a-InGaZnO$_4$ at a low density of 5.24 g/cm³, O atom (neighbours Ga at 1.82 Å (which has 4 O), Ga at 1.91 Å (4 O), Ga at 1.92 Å (4 O); 1.84 Å from the defect) at an O vacancy (charge +2; the missing O was bonded to 1 In and 2 Ga; nearest metals Ga at 1.9 Å, Ga at 2.2 Å, In at 2.7 Å, Ga at 3.2 Å and Zn at 3.5 Å) by LAK on r2SCAN geometries (remark: such values missed their lab check; a learned potential made the glass) -> quadrupole coupling C_Q of ¹⁷O 5.86 MHz, field-gradient asymmetry η 0.13